DFT results

formula  symmetry  case  method  remark  ΔEf [eV atom⁻¹]
tetragonal BaIr2Sn2  I4/mmm, no. 139  -  PET-OMAD-S (machine-learned potential)  -  -0.4
monoclinic GaAlSe3  C2/m, no. 12  -  vdW-DF-C09  doubtful: it includes the strain energy of another functional's geometry  -0.6
monoclinic CaOCl  C2/m, no. 12  2D form, 1L nanosheet  rVV10  -  -2.4
orthorhombic BaPdZn2  Cmcm, no. 63  -  HSE06  doubtful: it includes the strain energy of another functional's geometry  -0.5